DFT results

| formula | symmetry | method | E_f [eV atom⁻¹] |
|---|---|---|---|
| In5Ga3Se8 | P3m1 | MACE-MPA-0+D3(BJ) (machine-learned potential) | -0.52 |